DFT results

am-SiO2 with a surface OH concentration of 4.1 per nm², C atom (in C12H33HfN4; bonded to 2 H, N and C; C-N 1.46 Å, C-C 1.53 Å; one of 3 alike) of reacted Hf(NEtMe)4 (turned into C12H33HfN4 (with H from the slab, on O)), surface coverage 0.69 nm⁻² by r2SCAN+rVV10 (remark: one small patch, and a learned potential made the glass; the surface is metastable, as it has a lower form; other products may be lower) -> min. C-H bond distance 1.09 Å, longest C–H bond length 1.10 Å, vertical position with respect to the top non-H surface atom prior to adsorption 3.0 Å
bare, unpassivated (-111) surface of the monoclinic polymorph of HfO2, C atom (bonded to 3 H and Ga; C-Ga 1.99 Å) of intact adsorbed GaMe3, surface coverage 0.76 nm⁻² by r2SCAN+rVV10 -> min. C-H bond distance 1.09 Å, longest C–H bond length 1.10 Å, vertical position with respect to the top non-H surface atom prior to adsorption 1.8 Å
adsorbate-free Ru (0001) facet, C atom (bonded to 3 H and N; one of 8 alike) of intact adsorbed Zr(NMe2)4, surface coverage 0.99 nm⁻² by r2SCAN+rVV10 -> min. C-H bond distance 1.09 Å, longest C–H bond length 1.11 Å, C–N bond length 1.46 Å, vertical position with respect to the top non-H surface atom prior to adsorption 2.8 Å
OH/H-terminated Si(100)-(2×1) (one of each per dimer, all OH on the same side of the dimer row), C atom (in a molecule with no bond to the surface; bonded to 3 H and O) of intact adsorbed MeOH, surface coverage 0.85 nm⁻² by r2SCAN+rVV10 -> min. C-H bond distance 1.09 Å, longest C–H bond length 1.10 Å, C–O bond length 1.43 Å, vertical position with respect to the top non-H surface atom prior to adsorption 1.2 Å
bare Mo(110), C atom (in C2H6Ga; bonded to 3 H and Ga, and to Mo of the surface) of the adsorbed product of the step GaMe3 → GaMe2* + Me*, coverage 0.89 per nm² by r2SCAN+rVV10 (remark: the product may have lower forms) -> min. C-H bond distance 1.09 Å, longest C–H bond length 1.11 Å, C–Ga bond length 2.05 Å, bond length between adsorbate C and surface Mo 2.62 Å, vertical position with respect to the top non-H surface atom prior to adsorption 2.7 Å